Q: What does ωB97M-V//ωB97X-D3(BJ) give for the gas-phase dissociative ionization e⁻ + AlBr3(OMe2) → AlBr2(OMe2)⁺ + Br + 2 e⁻ (remark: not checked against measurements)?
A: The 0 K thermochemical limit for the reaction is 10.30 eV.

Q: What does PBE0-D3(BJ)//ωB97X-D3(BJ) give for dissociative ionization of gaseous TaF4(NH2) into TaF3(NH2) + F⁺ + 2 e⁻ by electron impact (remark: not checked against measurements)?
A: The 0 K thermochemical limit for the reaction is 23.53 eV.